With r²SCAN, we obtain for Ta2V3Cu (#194) (remark: metallic, and in good metals electrons carry most of the heat) a bulk over shear modulus of 2.63, a longitudinal sound speed of 5.31 km/s, a transverse sound speed of 2.66 km/s, a mean sound speed of 2.99 km/s, a Debye temperature of 364 K and a minimum lattice thermal conductivity of 0.99 W/(m K).
With r2SCAN+rVV10, we obtain for La4Y3ScTe8 (#166) (remark: metallic, and in good metals electrons carry most of the heat) a bulk over shear modulus of 2.56, a longitudinal sound speed of 3.91 km/s, a transverse sound speed of 1.98 km/s, a mean sound speed of 2.22 km/s, a Debye temperature of 211 K and a minimum lattice thermal conductivity of 0.45 W/(m K).
Calculations on Ti2Sn (P63/mmc) with r²SCAN (remark: metallic, and in good metals electrons carry most of the heat) yield a bulk over shear modulus of 1.82, a longitudinal sound speed of 5.69 km/s, a transverse sound speed of 3.20 km/s, a mean sound speed of 3.56 km/s, a Debye temperature of 404 K and a minimum lattice thermal conductivity of 0.97 W/(m K).
Calculations on MnGe2Se4 (#166) with r2SCAN+rVV10 (remark: metallic, and in good metals electrons carry most of the heat) yield a bulk over shear modulus of 1.88, a longitudinal sound speed of 3.60 km/s, a transverse sound speed of 2.01 km/s, a mean sound speed of 2.23 km/s, a Debye temperature of 238 K and a minimum lattice thermal conductivity of 0.54 W/(m K).
With r²SCAN, we obtain for Nb5Si3P (P63/mcm) (remark: metallic, and in good metals electrons carry most of the heat) a bulk over shear modulus of 2.29, a longitudinal sound speed of 6.66 km/s, a transverse sound speed of 3.50 km/s, a mean sound speed of 3.91 km/s, a Debye temperature of 466 K and a minimum lattice thermal conductivity of 1.2 W/(m K).
With r²SCAN, we obtain for Sm3Ru (Pnma) (remark: metallic, and in good metals electrons carry most of the heat) a bulk over shear modulus of 2.63, a longitudinal sound speed of 3.16 km/s, a transverse sound speed of 1.59 km/s, a mean sound speed of 1.78 km/s, a Debye temperature of 174 K and a minimum lattice thermal conductivity of 0.38 W/(m K).
Calculations on Y3GaS6 (#36) with r²SCAN yield a bulk over shear modulus of 2.13, a longitudinal sound speed of 5.43 km/s, a transverse sound speed of 2.92 km/s, a mean sound speed of 3.26 km/s, a Debye temperature of 341 K and a minimum lattice thermal conductivity of 0.78 W/(m K).
With r²SCAN, we obtain for BaSr2Zn9 (#166) (remark: metallic, and in good metals electrons carry most of the heat) a bulk over shear modulus of 2.27, a longitudinal sound speed of 3.59 km/s, a transverse sound speed of 1.89 km/s, a mean sound speed of 2.12 km/s, a Debye temperature of 229 K and a minimum lattice thermal conductivity of 0.54 W/(m K).
Calculations on Tb2O3 (P-3m1) with r²SCAN yield a bulk over shear modulus of 2.87, a longitudinal sound speed of 5.06 km/s, a transverse sound speed of 2.47 km/s, a mean sound speed of 2.77 km/s, a Debye temperature of 344 K and a minimum lattice thermal conductivity of 0.97 W/(m K).
With r²SCAN, we obtain for Pd5BiSe (P4/mmm) (remark: metallic, and in good metals electrons carry most of the heat) a bulk over shear modulus of 5.67, a longitudinal sound speed of 3.84 km/s, a transverse sound speed of 1.45 km/s, a mean sound speed of 1.65 km/s, a Debye temperature of 189 K and a minimum lattice thermal conductivity of 0.56 W/(m K).
With r²SCAN, we obtain for Sr2IrIn6 (#164) (remark: metallic, and in good metals electrons carry most of the heat) a bulk over shear modulus of 2.69, a longitudinal sound speed of 3.18 km/s, a transverse sound speed of 1.59 km/s, a mean sound speed of 1.78 km/s, a Debye temperature of 179 K and a minimum lattice thermal conductivity of 0.40 W/(m K).
With r2SCAN+rVV10, we obtain for GdFeO3-type barium zirconium sulfide a bulk over shear modulus of 2.15, a longitudinal sound speed of 5.41 km/s, a transverse sound speed of 2.90 km/s, a mean sound speed of 3.24 km/s, a Debye temperature of 330 K and a minimum lattice thermal conductivity of 0.73 W/(m K).
Calculations on Sr2PdAg3 (Pmm2) with r²SCAN (remark: metallic, and in good metals electrons carry most of the heat) yield a bulk over shear modulus of 2.71, a longitudinal sound speed of 3.27 km/s, a transverse sound speed of 1.63 km/s, a mean sound speed of 1.82 km/s, a Debye temperature of 184 K and a minimum lattice thermal conductivity of 0.42 W/(m K).
Calculations on CaAu2Al3 (C2/m) with r²SCAN (remark: metallic, and in good metals electrons carry most of the heat) yield a bulk over shear modulus of 2.34, a longitudinal sound speed of 4.45 km/s, a transverse sound speed of 2.32 km/s, a mean sound speed of 2.60 km/s, a Debye temperature of 288 K and a minimum lattice thermal conductivity of 0.70 W/(m K).
With r²SCAN, we obtain for DyPdAs (#62) (remark: metallic, and in good metals electrons carry most of the heat) a bulk over shear modulus of 2.10, a longitudinal sound speed of 4.39 km/s, a transverse sound speed of 2.37 km/s, a mean sound speed of 2.64 km/s, a Debye temperature of 294 K and a minimum lattice thermal conductivity of 0.71 W/(m K).
With r²SCAN, we obtain for Ba2Sc2Sn2O (I4/mmm) a bulk over shear modulus of 1.40, a longitudinal sound speed of 3.92 km/s, a transverse sound speed of 2.37 km/s, a mean sound speed of 2.62 km/s, a Debye temperature of 258 K and a minimum lattice thermal conductivity of 0.53 W/(m K).
With r²SCAN, we obtain for NaBaP3O9 (#19) a bulk over shear modulus of 1.59, a longitudinal sound speed of 4.61 km/s, a transverse sound speed of 2.69 km/s, a mean sound speed of 2.99 km/s, a Debye temperature of 368 K and a minimum lattice thermal conductivity of 0.95 W/(m K).
Calculations on CuTiPSe5 (#2) with r2SCAN+rVV10 yield a bulk over shear modulus of 1.89, a longitudinal sound speed of 2.95 km/s, a transverse sound speed of 1.64 km/s, a mean sound speed of 1.83 km/s, a Debye temperature of 189 K and a minimum lattice thermal conductivity of 0.42 W/(m K).
Calculations on Zn13Al2 (#166) with r²SCAN (remark: metallic, and in good metals electrons carry most of the heat) yield a bulk over shear modulus of 2.84, a longitudinal sound speed of 4.24 km/s, a transverse sound speed of 2.08 km/s, a mean sound speed of 2.33 km/s, a Debye temperature of 272 K and a minimum lattice thermal conductivity of 0.72 W/(m K).
With r²SCAN, we obtain for TiPdPt6 (P4/mmm) (remark: metallic, and in good metals electrons carry most of the heat) a bulk over shear modulus of 2.73, a longitudinal sound speed of 4.56 km/s, a transverse sound speed of 2.26 km/s, a mean sound speed of 2.54 km/s, a Debye temperature of 306 K and a minimum lattice thermal conductivity of 0.83 W/(m K).
Calculations on SrCu2Si (#59) with r²SCAN (remark: metallic, and in good metals electrons carry most of the heat) yield a bulk over shear modulus of 2.01, a longitudinal sound speed of 4.59 km/s, a transverse sound speed of 2.51 km/s, a mean sound speed of 2.80 km/s, a Debye temperature of 310 K and a minimum lattice thermal conductivity of 0.74 W/(m K).
Calculations on α-chromium tetrafluoride with r2SCAN+U+rVV10 yield a bulk over shear modulus of 1.32, a longitudinal sound speed of 4.47 km/s, a transverse sound speed of 2.74 km/s, a mean sound speed of 3.03 km/s, a Debye temperature of 395 K and a minimum lattice thermal conductivity of 1.1 W/(m K).
Calculations on Ca2Ag (#140) with r²SCAN (remark: metallic, and in good metals electrons carry most of the heat) yield a bulk over shear modulus of 2.44, a longitudinal sound speed of 3.73 km/s, a transverse sound speed of 1.92 km/s, a mean sound speed of 2.15 km/s, a Debye temperature of 204 K and a minimum lattice thermal conductivity of 0.43 W/(m K).
With r²SCAN, we obtain for Ba2Pd6SiB (#166) (remark: metallic, and in good metals electrons carry most of the heat) a bulk over shear modulus of 5.69, a longitudinal sound speed of 3.91 km/s, a transverse sound speed of 1.47 km/s, a mean sound speed of 1.67 km/s, a Debye temperature of 186 K and a minimum lattice thermal conductivity of 0.53 W/(m K).